According to MACE-MPA-0 (machine-learned potential), LaO6Sr2Ta (R-3) has a C44 of 44.64 GPa, a maximum zone-centre phonon frequency ω_max of the modelled cell of 729.1 cm^-1, a VRH Poisson's ratio of 0.309, a longitudinal sound velocity vl (polycrystalline) of 5.463 km/s, a transverse acoustic velocity vT in polycrystalline form of 2.872 km/s and a Debye temperature from elastic wave velocities of 382.6 K.